{"formula": "Mg10Ag12CdPb", "sg": "C2/m", "xc": "DFT-HSE06", "remark": "doubtful", "enthalpy of mixing ΔH_mix from the Immm end members Mg5Ag6Pb and Mg5Ag6Cd [meV per atom]": 1.044}